According to PBE, the (110) surface of BaSrBiCl (P4/mmm) (13.2-Å-thick slab) has a calculated band gap of 0.3 eV.